HfZr$_{4}$C$_{2}$O$_{3}$ (R-3m, no. 166); PBE; formation enthalpy -1.87 eV atom⁻¹
Hg$_{4}$SeTe$_{3}$ (P3m1, no. 156); SCAN; formation enthalpy -0.16 eV atom⁻¹